bare Cu(111) surface, surface Cu atom (bonded to 9 Cu, and to Cl of the adsorbate; level with the adsorbate-free surface's top heavy atom; one of 6 alike) beside the adsorbed product of the step MoOCl4 → MoOCl3* + Cl*, adsorbed at an areal density of 1.14/nm² by r2SCAN+rVV10 (remark: may be in another magnetic state; the product may have lower forms) -> min. Cu-Cu bond distance 2.49 Å, upper end of the Cu–Cu bond-length range 2.56 Å, interatomic distance of the Cu-Cl bond (substrate to adsorbate) 2.41 Å